First-principles data

r2SCAN meta-GGA gives Ga on Al's site next to N on O's site in alpha-Al2O3 in R-3c (charge +2, C1 symmetry) a bond length r(N–O) in the defect centre of 1.478 Å and a total spin magnetic moment of 1 μ_B. HSE06 at r2SCAN's lattice gives a substitutional nitrogen impurity at the oxygen site in beta-Ga2O3 (+1 charge state, 3-fold coordinated O site, Cs symmetry) a bond length r(N–O) in the defect centre of 1.515 Å. PBEsol at r2SCAN's lattice gives Ca on Zr's site next to N on O's site in monoclinic ZrO2 in P21/c (charge +1, at a 3-fold site of O, C1 symmetry) a bond length r(N–O) in the defect centre of 1.257 Å. RPBE at r2SCAN's lattice gives Al on Si's site next to N on O's site in HfSiO4 in I41/amd (charge +3, C1 symmetry) a bond length r(N–O) in the defect centre of 1.176 Å. RPBE at r2SCAN's lattice predicts that a substitutional nitrogen impurity at the oxygen site next to a substitutional germanium impurity at the indium site in bixbyite In2O3 (charge state +3, C1 symmetry) has a bond length r(N–O) in the defect centre of 1.359 Å. r2SCAN meta-GGA gives N on O's site next to Sn on Hf's site in monoclinic HfO2 in P21/c (charge +2, at a 3-fold site of O, C1 symmetry) a bond length r(N–O) in the defect centre of 1.403 Å and a total spin magnetic moment of 1 μ_B. HSE06 at r2SCAN's lattice gives a substitutional nitrogen impurity at the oxygen site in ordered Hf0.5Zr0.5O2 in Pc (polar o-phase, alternating Hf/Zr (001) layers, q = +2, 3-coordinate O site, defect point group C1) a bond length r(N–O) in the defect centre of 1.377 Å.